TiWS3Te in P3m1 / PBE+D3(BJ) / ρ_calc: 6.551 g cm⁻³ / average nearest-neighbour interatomic distance: 2.470 angstrom / cell parameter a: 3.243 angstrom / cell parameter along the c axis: 12.67 angstrom / mean distance between the tungsten site and the 6 closest atoms: 2.427 angstrom